Simulation summary

At the optB88-vdW//rev-vdW-DF2 level, the reaction IrCp(CO)2* + O* → Ir(cyclo[CCHCHCHCH])(CO)2* + OH* on Ir(111) precovered with 7.4 O per nm² (supercell area of 1.61 nm²) (remark: the same calculation in rev-vdW-DF2 missed its lab check on clean surfaces' barriers) shows a transition-state energy relative to the separately adsorbed reactants of 1.83 eV. According to RPBE//rev-vdW-DF2, adsorbed BF + adsorbed H → adsorbed HF + adsorbed B over Rh(100) has a transition-state energy relative to the separately adsorbed reactants of 2.00 eV. At the rev-vdW-DF2 level, the reaction N₂H₄* + Cl* → NH₂NH* + HCl* on Mo(321) precovered with 7.2 Cl per nm² (supercell area of 1.11 nm²) (remark: this method missed its lab check on clean surfaces' barriers; the barrier may be too high, as the path starts above the reactants' lowest state) shows a transition-state energy relative to the separately adsorbed reactants of 1.75 eV and a reverse reaction barrier with respect to separately adsorbed products of 0.25 eV. According to optB88-vdW//rev-vdW-DF2, the reaction RuOF₄* + Si* → RuOF₃* + SiF* on Ru(0001) precovered with 11.8 Si per nm² (supercell area of 1.02 nm²) (remark: the same calculation in rev-vdW-DF2 missed its lab check on clean surfaces' barriers; the surface itself rearranges; an adsorbed state may be short-lived; it may split as it lands; the layer has a lower arrangement that the search missed; the barrier may be too high, as the path starts above the reactants' lowest state; the layer rearranges into a higher form than its reference, and a lower one may exist; only an estimate, as no saddle converged) has a transition-state energy relative to the separately adsorbed reactants of 1.58 eV.